[r²SCAN] Ca2Ge3MnPt4 (No. 115): mean Bader basin volume (Ca) = 13.4 Å³, mean Bader basin volume (Mn) = 12.7 Å³, mean Bader basin volume (Pt) = 24.6 Å³, mean Bader basin volume (Ge) = 16.4 Å³
[r²SCAN] Pa5Zr (No. 12): mean Bader basin volume (Pa) = 25.2 Å³, mean Bader basin volume (Zr) = 19.2 Å³